DFT results

HSEsol run on Cu2LiSbS4 in I-42m finished: orientationally averaged effective hole mass (harmonic average) = 0.433 m0
GW (G0W0@r2SCAN) run on ordered In0.2Al0.8P in Imm2 finished: calculated minimum vertical band gap = 2.208 eV
OFR2 run on ordered Si0.5Ge0.5 in P-6m2, (0001) in-plane biaxial strain of -0.5% finished: energy relative to the unstrained structure = 1.177 meV atom⁻¹, mean in-plane stress (negative in compression) = -1.117 GPa
DFT (PBEsol) run on TiAgNaRb2Te4 in C222 finished: transverse elastic wave velocity in the polycrystal = 1.302 km/s, θ_D^el = 131.0 K
AM05 run on Mo2V3 in R-3m, under uniaxial strain of -2.25% in the [0001] direction finished: N(E) within ~0.2 eV of E_F = 0.951 states/eV per atom, energy relative to the unstrained structure = 2.762 meV atom⁻¹, σ_uniaxial (tensile > 0) = -2.538 GPa
DSH run on Pb3BaS4 in Cmmm, +1.6% strain along [010], no Poisson relaxation finished: calculated electronic band gap = 1.52 eV
DFT-LDA run on Sc2B in P-3m1 finished: formation enthalpy = 0.02 eV/atom
DFT-LDA run on Al3Cu2 in P-3m1, [11-20]–[0001] shear strain: +1.2% finished: N(E) within ~0.2 eV of E_F = 0.242 states/eV per atom, energy relative to the unstrained structure = 0.386 meV atom⁻¹, shear component of the stress tensor = 0.716 GPa